Computed values

[DFT (r2SCAN)] potassium hexafluoroplumbate(IV) (Fm-3m): density ρ = 4.288 g/cm³, average nearest-neighbor distance = 2.282 Å, lattice parameter along the a axis = 8.521 Å, mean Pb-site bond distance (CN = 6) = 2.073 Å
[DFT-LDA] Au2CuSn (P4mm): average DOS within approximately ±0.2 eV of the Fermi level = 0.280 states/eV per atom